Computed values

| compound | system | functional | remark | C 1s core-level binding energy (CLBE, from the surface's pre-adsorption vacuum level, aligned to one measured peak) [eV] |
|---|---|---|---|---|
| amorphous SiO2 with 4.1 OH groups/nm² | C atom (in CH3O3S; bonded to 3 H and S) of the adsorbed product of the step OH* + MeSO3H → O3SMe* + H2O, coverage 0.69 per nm² | HSE06 ΔSCF on r2SCAN+rVV10 geometries | its lab check passed, but had no case like this; one small patch, and a learned potential made the glass; the surface is metastable, as it has a lower form; the product may have lower forms | 292.17 |